{"compound": "orthorhombic InGaN2(100) [wurtzite (11-20)]/tetragonal ZnSnP2(100)", "method": "r2SCAN+rVV10", "work of interfacial separation [J m⁻²]": 1.38, "smallest cross-interface atomic separation [Å]": 1.74, "interface dipole barrier [eV]": -1.17}